Calculated properties

## LuI3 in P6_3/mmc, No. 194
r²SCAN+D4 results
electron effective mass for density of states calculations: 1.07 m₀
minimum energy separation to the next conduction band for states near the CBM: 0.12 eV
m*e along the lightest axis: 0.28 m₀
largest principal value of the conduction-band effective mass tensor: 2.48 m₀
splitting between the lowest and next conduction bands at the conduction band minimum: 0.27 eV
density of states effective mass of holes mdh: 2.51 m₀

## Fe8Al3B6 in Cmmm, No. 65
r2SCAN results
formation energy from the elements: -0.25 eV/atom

## Rb3TbF6 in I4/m, No. 87
a symmetry test for piezoelectricity results
(e31,f²/ε)_max: 0.0 GPa
piezoelectric d coefficient for hydrostatic loading: 0.0 pC/N
maximum shear-mode piezoelectric charge coefficient: 0.0 pC/N
maximum thickness-shear electromechanical coupling coefficient k²: 0.0 %

## Ti5Sn3Se in P6_3/mcm, No. 193
r2SCAN results
resistivity ρ at 300 K: 68.4 μΩ cm